Calculated properties

| crystal | space group | theory | result |
|---|---|---|---|
| Ge₂AsTe | R3̄m | r2SCAN+rVV10 | mean atomic volume 25.4 Å^3/atom |
| Si3BrCl6 | R-3 | r2SCAN+D4 | calculated minimum vertical gap between the valence and conduction bands 0.43 eV |
| ZrCuCsSe₃ | Cmcm | hybrid DFT (HSE06) | magnetic moment per atom 0.00 μB/atom |
| SnTl₂Te₂ | R3̄m | r2SCAN+rVV10 | mean atomic volume 33.4 Å^3/atom |
| CoCa₄O₅ | P3m1 | DFT (r2SCAN) | calculated band gap 0.08 eV |
| BiRbS₂ | R3̄m | DFT (r2SCAN) | magnetic moment per atom 0.00 μB/atom |
| BiRa₂Te | C2/m | r2SCAN+rVV10 | ΔHf -1.44 eV/atom |
| Rb2Zn3S4 | Ibam | hybrid DFT (HSE06) | magnetic moment per atom 0.00 μB/atom |
| RuLaCa₂O₆ | P2₁ | PBE0 | PBE0 band gap 3.49 eV |
| YbCsI₃ | Pnma | r2SCAN+rVV10 | density ρ 5.17 g/cc; ΔE vs. competing phases 8 meV/atom; cohesive energy 3.25 eV/atom |
| Pd₆LuCaGe | P2₁/m | DFT-PBEsol | ΔHf -0.78 eV/atom |
| W₂EuNaO₆ | Fm3̄m | DFT (r2SCAN) | highest magnetic moment on any atom 6.78 μ_B; magnetization 0.66 T; abs(P(EF)) 7 %; E(lowest non-FM order) − E(FM) 2 meV per magnetic atom |